Simulation summary

With rev-vdW-DF2, we obtain for deposition of solid Mo from gaseous MoBr4 and CH3OH by MoBr4 + 2 CH3OH → Mo + 2 HCHO + 4 HBr, with all other species gaseous (remark: this method missed its lab check, putting depositions too far uphill) an electronic reaction energy ΔE_r of 3.15 eV, a thermodynamic driving force as ΔG of reaction at 200 °C, each gas at 1 bar of 0.78 eV, a thermodynamic driving force as ΔG of reaction at 300 °C, each gas at 1 bar of 0.41 eV and a thermodynamic driving force as ΔG of reaction at 400 °C, each gas at 1 bar of 0.04 eV.

Calculations on the reaction Ru(CH3)Cp(CO)2(g) + 6 HCOOH(g) → Ru(s) + 14 CO(g) + 10 H2(g) with RPBE//rev-vdW-DF2 (remark: this method missed its lab check, putting depositions too far uphill) yield an electronic reaction energy ΔE_r of 14.00 eV, a thermodynamic driving force as ΔG of reaction at 200 °C, each gas at 1 bar of 0.13 eV, a thermodynamic driving force as ΔG of reaction at 300 °C, each gas at 1 bar of -2.21 eV and a thermodynamic driving force as ΔG of reaction at 400 °C, each gas at 1 bar of -4.55 eV.